DFT results

crystal & space group & theory & computed band gap [eV] \\
\hline
Ba2Sn3PbO6 & P1 & DD-RSH-CAM & 2.27 \\